| compound | symmetry | system | functional | remark | log10 P (permeability in atoms/m/s, T = 100 °C) | log10 P (permeability in atoms/m/s, T = 400 °C) | log10 P (permeability in atoms/m/s, T = 800 °C) |
|---|---|---|---|---|---|---|---|
| Ni2Al3 | P-3m1 | Br migration by the interstitial mechanism, at rest Br takes a site of Ni and pushes that atom out, in the fastest direction, within the (001) plane, under 1 bar each of HBr and H2, as if the solution stayed dilute and no compound formed | r²SCAN + harmonic transition-state theory | not checked against measurements; the lowest interstitial has a host atom off its site, which may take a high barrier to reach; one saddle of the network is mostly a move of host atoms, with an assumed prefactor; reaching this path from the most stable site may cost more | -50.3 | -20.3 | -6.3 |
| Al | Fm-3m | P migration by the interstitial mechanism, under 1 bar each of PH3 and H2, as if the solution stayed dilute and no compound formed | RPBE + harmonic transition-state theory on rescaled r²SCAN geometries and vibrations | not checked against measurements; the barrier differs much at the rougher settings that chose the path | -10.1 | 4.5 | 11.5 |
| titanium diboride | P6/mmm | interstitial N diffusion, along [001], the fastest diffusion direction, p(NH3) = p(H2) = 1 bar, assuming a dilute solution and no compound formation | r²SCAN+rVV10 + harmonic transition-state theory on rescaled r²SCAN geometries and vibrations | not checked against measurements; one hop wasn't confirmed by a DFT saddle, so a barrier may be higher; reaching this path from the most stable site may cost more | -52.8 | -18.8 | -2.9 |
| platinum | Fm-3m | interstitial He diffusion, exposed to helium at 1 bar, assuming the solute remains dilute and no compound precipitates | RPBE + harmonic transition-state theory on rescaled r²SCAN geometries and vibrations | not checked against measurements; run without spin, though r2SCAN would give the crystal moments; in at least one functional the barrier is too small to resolve; rough, as the barrier is comparable to kT | -51.7 | -21.3 | -7.2 |
| vanadium | Im-3m | interstitial B diffusion, p(B2H6) = p(H2) = 1 bar, assuming a dilute solution and no compound formation | RPBE + harmonic transition-state theory on rescaled r²SCAN geometries and vibrations | the same calculation in r2SCAN missed its lab check on diffusivities; run without spin, though r2SCAN would give the crystal moments; beyond the dilute limit, so only a formal value | 19.1 | 23.2 | 25.2 |
| Al3Ru2 | I4/mmm | interstitial C diffusion, along [001], the fastest diffusion direction, p(CH4) = p(H2) = 1 bar, assuming a dilute solution and no compound formation | r²SCAN+rVV10 + harmonic transition-state theory on rescaled r²SCAN geometries and vibrations | not checked against measurements | -33.5 | -6.0 | 6.9 |
| tantalum hemicarbide | P-3m1 | interstitial O diffusion, highest-D direction, (001) in-plane, exposed to H2O and H2 each at 1 bar, Henrian behavior and no compound precipitation assumed | PBEsol + harmonic transition-state theory on rescaled r²SCAN geometries and vibrations | not checked against measurements; one saddle of the network is mostly a move of host atoms, with an assumed prefactor | -3.9 | 6.8 | 11.9 |